At the hybrid DFT (HSE06) level, the indium–indium complex (In_{Sn}–In_{Sn}) in rutile SnO₂ (charge -1, spin 1/2, about Cs symmetry, nucleus: Sn with 6 O at 2.05 to 2.08 Å, 4.76 Å from the atom with the most spin, mean of 2 alike) (remark: the isotropic part lacks core polarization) shows an isotropic ¹¹⁹Sn hyperfine coupling a of 15.4 MHz and an axial ¹¹⁹Sn hyperfine coupling b (A∥ = a + 2b) of -0.96 MHz.